First-principles data

Task: estimate the r²SCAN+rVV10 result for a free-standing (110) film of 4 cation layers cut from non-polar orthorhombic (Pbcn) ZrO2 (indexed on a 5.0 × 5.6 × 5.2 Å cell, with 3 H2O taken up on each face per 39 Å² cell) (remark: not checked against measurements; the Pbcn crystal isn't quite a minimum; it may have no barrier to the lower form; only metastable).
Answer: bond length averaged over cation layer 1 as counted from each of the two surfaces 2.115 Å and bond length averaged over cation layer 2 as counted from each of the two surfaces 2.129 Å

Q: What does r²SCAN+rVV10 give for a substrate-free HfO2 film 8 cation layers thick, cut parallel to the (011) plane of the non-polar Pbcn crystal (bare slab, Miller indices for a 4.9 × 5.7 × 5.2 Å cell) (remark: not checked against measurements)?
A: The bond length averaged over cation layer 1 as counted from each of the two surfaces is 2.010 Å, the bond length averaged over cation layer 2 as counted from each of the two surfaces is 2.058 Å, the bond length averaged over cation layer 3 as counted from each of the two surfaces is 2.088 Å and the bond length averaged over cation layer 4 as counted from each of the two surfaces is 2.076 Å.

Q: What does r²SCAN+rVV10 give for a free-standing Hf0.5Zr0.5O2 slab (parent phase: polar orthorhombic Pca21, orientation: (101), cation layers: 6) (polar c axis, layer-by-layer Hf/Zr ordering, coverage of 3 H2O on each face with 1 H⁺ relocated from the positive to the negative face, both per 37 Å²) (remark: not checked against measurements)?
A: The mean cation–anion bond length in cation layer 1 (numbered from the positively polarized face) is 2.100 Å, the mean cation–anion bond length in cation layer 2 (numbered from the positively polarized face) is 2.162 Å, the mean cation–anion bond length in cation layer 3 (numbered from the positively polarized face) is 2.138 Å, the mean cation–anion bond length in cation layer 4 (numbered from the positively polarized face) is 2.139 Å, the mean cation–anion bond length in cation layer 5 (numbered from the positively polarized face) is 2.144 Å and the mean cation–anion bond length in cation layer 6 (numbered from the positively polarized face) is 2.141 Å.